Computed values

1. MoO2I2* → MoO2I* + I* on Mo(321) precovered with 7.2 CO/nm², 1.11 nm² cell: harmonic transition-state theory on RPBE//rev-vdW-DF2 (remark: the saddle has no imaginary mode on a rigid slab; the surface itself rearranges; the layer rearranges into a higher form than its reference, and a lower one may exist; may be too fast, as any rise to the separated fragments isn't counted) log10 of the reactive sticking coefficient at 300 °C, neglecting site blocking by the layer 0.0
2. gaseous Ru(allyl)2(CO), name: bis(allyl)(carbonyl)ruthenium: binary-encounter-Bethe (BEB) theory on G0W0 levels//ωB97X-D3(BJ) (remark: not checked against measurements) total electron impact ionisation cross-section at 8 eV 0.0472 Å², total electron impact ionisation cross-section at 10 eV 0.902 Å², total electron impact ionisation cross-section at 12 eV 2.37 Å², total electron impact ionisation cross-section at 15 eV 5.13 Å², total electron impact ionisation cross-section at 20 eV 10.7 Å², total electron impact ionisation cross-section at 30 eV 18.6 Å²
3. rock salt-type AlN:In,La (4.17% In, 4.17% La, relative to all cations), stress-free, one quasi-random Al44In2La2N48 cell: r2SCAN+rVV10 ECN(Al) 5.7, d_mean(Al), bond length 2.035 Å, ECN(La) 6.0, d_mean(La), bond length 2.332 Å, ECN(In) 6.0, d_mean(In), bond length 2.205 Å
4. IrO2 (space group P42/mnm), interstitial I, under 1 bar of I2, if no compound forms: RPBE on rescaled r2SCAN geometries (remark: not checked against measurements; the small cell strains the interstitial, raising its energy) base-10 logarithm of the solid solubility of iodine at 100 °C in atoms per matrix atom -120.4, base-10 logarithm of the solid solubility of iodine at 400 °C in atoms per matrix atom -69.1, base-10 logarithm of the solid solubility of iodine at 800 °C in atoms per matrix atom -45.3